DFT results

| crystal | space group | system | method | remark | result |
|---|---|---|---|---|---|
| amorphous In-Ga-Zn oxide (In:Ga:Zn = 5:1:3) | - | O atom (bonded to 3 In; 3.42 Å from the defect) at an O vacancy (charge +2; the missing O was bonded to 2 In and 2 Zn; nearest metals In at 2.4 Å, Zn at 2.5 Å, Zn at 2.5 Å, In at 2.7 Å and Zn at 3.0 Å) | LAK on r2SCAN geometries | such values missed their lab check; a learned potential made the glass; the sign means little, as η is near 1 | ¹⁷O quadrupole coupling C_Q (eQV_zz/h) 3.72 MHz |
| wurtzite Al$_{0.75}$Sc$_{0.25}$N doped with 50% Ga on the cation sites | - | zero stress, one Ga$_{24}$Sc$_{12}$Al$_{12}$N$_{48}$ special quasirandom structure (SQS) | HSE06 on r2SCAN+rVV10 geometries | this method missed its lab check | calculated E$_g$ (counting any defect levels) 4.1 eV |
| thermal ALD of molybdenum on Mo(110) with Mo(CH$_2$CHCH$_2$)$_4$ as the precursor, followed by O$_3$ and then H$_2$ | - | doses: 10 Pa for 2 s then 100 Pa for 10 s then 100 Pa for 10 s, with 5 s purges | a mean-field microkinetic model on RPBE//rev-vdW-DF2 (worse than guessing on published processes) | this model missed its lab check; the precursor already loosens a ligand as it lands; the model has no sink for the precursor's carbon, so any that stays limits growth; saturation is unsure, as dense layers rebuild the surface; no growth of Mo, with solid Mo4O11 favoured; that may be false, as this functional puts deposition too far uphill | net Mo GPC at 100 °C 0.00 atoms/nm²; net Mo GPC at 200 °C 0.00 atoms/nm²; net Mo GPC at 300 °C 0.00 atoms/nm² |
| H⁻ formation from gaseous SiHF by electron-induced ion-pair dissociation, leaving SiF⁺ | - | - | B2GP-PLYP-D3(BJ)//ωB97X-D3(BJ) | not checked against measurements | thermodynamic threshold energy at 0 K 9.88 eV |
| reactant complex of the gas-phase abstraction Ru(PhEt)(chd) + CH3 → Ru(cyclo[CH2CHCHCHCHCH])(PhEt) + CH4 | - | doublet; PhEt: ethylbenzene, chd: 1,3-cyclohexadiene | ωB97X-D3(BJ) | - | distance between the C and H atoms whose bond is broken in the reaction 1.10 Å; Mayer bond index of the C-H bond that the reaction cleaves 0.94; C–H distance (bond formed in the reaction) 3.16 Å; Mayer bond order of the C–H bond formed in the reaction 0.00 |
| bare C54-TiSi$_2$(001) slab | - | reaction aniline → C6H6N* + H* (by C-H scission), 1.57 nm² of surface per supercell | rev-vdW-DF2//r2SCAN+rVV10 | r2SCAN+rVV10 missed its lab check on barriers; the slab has a lower form | ΔE$_{TS}$ (vs. separated reactants) -0.36 eV |
| NbNiAs | Pnma | r2SCAN structure, axes b < a < c | HSE | - | ρλ along the a axis at constant λ 52.8 ×10⁻¹⁶ Ω m²; (ρ₀λ)_b, constant mean free path 55.5 ×10⁻¹⁶ Ω m²; ρ₀λ product along c (constant mean free path approximation) 51.7 ×10⁻¹⁶ Ω m²; ratio λ/⟨σ⟩ of mean free path to direction-averaged conductivity (constant λ) 53.3 ×10⁻¹⁶ Ω m² |
| monoclinic ZrO$_2$ | - | substitutional tungsten on the zirconium site | r2SCAN with HSE06 band edges | such peaks were too low in GaN | peak photon energy emitted if hole capture by the +1 charge state is radiative 2.16 eV |
| gaseous Mo(OMe)4 | - | name: tetramethoxomolybdenum | ωB97M-V//ωB97X-D3(BJ) | a ground state's spin is unsure | Mo 4d AO contribution to the excess-electron MO (optimized anion) 68 %; O 2p AO contribution to the excess-electron MO (optimized anion) 25 %; rms radius of the added electron's orbital at the anion equilibrium geometry 1.6 Å |
| InGaZnO$_4$ in the amorphous phase | - | Zn atom (neighbours O at 1.94, 1.96 and 2.08 Å; H at 1.58 Å; nearest metal Zn at 3.02 Å; 1.58 Å from the defect) at interstitial H (charge -1; as H on metal; nearest metals Zn at 1.6 Å, Zn at 1.7 Å, Zn at 3.0 Å, Ga at 3.1 Å and Zn at 3.2 Å) | HSE06 ΔSCF on r2SCAN geometries | not checked against measurements; a learned potential made the glass; usually not the lowest form at this charge; without the cell's charged background, about 0.2 eV higher per unit of positive charge | Zn 2p core-level shift (CLS) from the mean Zn binding energy in the pristine film -0.30 eV |
| a-SiO$_2$ with an OH site density of 4.1 sites/nm² | - | reaction [C4H9O3P]H* + Hf(NMe2)4 → [C4H9O3P]Hf(NMe2)3* + HNMe2 (Hf(NMe2)4 = tetrakis(dimethylamido)hafnium) at a full inhibitor layer of butylphosphonic acid (bound by BuPO3H2 + OH* → PC4H10O3* + H2O; 3.4 per nm²), less one molecule per cell,, at a gas pressure of 10 Pa, in a 1.45 nm² simulation cell | transition-state theory on optB88-vdW//r2SCAN+rVV10 | not checked against measurements; an upper limit; one patch of a glass that a learned potential made; the slab has a lower form; with estimated vibrations | lg of the reactive collision probability at the surface at 250 °C 0.0 |
| bixbyite In$_2$O$_3$(111) with 3.4 bridging OH nm⁻², after Br substitution of 2.3 OH nm⁻² | - | removal of one surface atom as InBr3(g), periodic surface cell, 1.78 nm² in area | r2SCAN+rVV10 | not checked against measurements; an upper bound | minimum removal energy over the sites sampled, any ligands coming from the surface 8.58 eV |
| gaseous MoSF3⁺ | - | singlet, cation of: trifluorosulfidomolybdenum | ωB97X-D3(BJ) | - | Hirshfeld charge on Mo 1.14 e; Hirshfeld charge on S 0.19 e; Hirshfeld atomic charge of each F -0.11 e |
| defect complex V_O + 2 H near the heterointerface of an amorphous HfO$_2$ film on amorphous InGaZnO$_4$ | - | 0.0 Å into the a-HfO$_2$ from interface 1 | HSE | one site in one model; includes a wider rearrangement of the stack; a lower structure may be missing; the passivant doesn't stay bonded at the defect; its depth differs with its charge; not checked against measurements | binding energy (positive if bound) relative to 2 separate atoms of interstitial H 5.6 Å into the amorphous HfO$_2$, Fermi level at the VBM of amorphous InGaZnO$_4$ -0.25 eV; dissociation energy into 2 separate interstitial H atoms 5.6 Å into amorphous HfO$_2$ (positive if bound), Fermi level at midgap in amorphous InGaZnO$_4$ -0.25 eV; BE (positive if bound) vs. 2 separate interstitial H 5.6 Å into a-HfO$_2$, E$_F$ set at the a-InGaZnO$_4$ CBM -0.25 eV |
| substitutionally disordered FCC Cu$_{0.917}$Ni$_{0.083}$ | - | - | r²SCAN | - | mean Bader charge per Cu atom 0.01 e; mean Bader charge per Ni atom -0.07 e |
| initially bare Pt(111), after adsorbing 1.2 H per nm² | - | reaction 1/2 H2(g) → H(surface), 0.80 nm² cell | rev-vdW-DF2//r2SCAN+rVV10 | r2SCAN+rVV10 missed its lab check; r2SCAN+rVV10's magnetism here may be an artefact | mean ΔE$_{rxn}$ from zero up to this coverage -0.51 eV |